First-principles data

- 4H-silicon carbide, Pt on the Si site (Pt_Si), 4H polytype, charge 0, spin 1, on the hexagonal site of Si, about Cs symmetry, nucleus: Si with 4 C at 1.85 to 1.89 Å, 3.13 Å from the atom with the most spin, mean of 2 alike: DD-PBE0 on HSE06 geometries (remark: the ground state is unsure; the isotropic part lacks core polarization) isotropic hyperfine interaction with the ²⁹Si nucleus -9.46 MHz, anisotropic ²⁹Si hyperfine constant b (A∥ = a + 2b) -0.70 MHz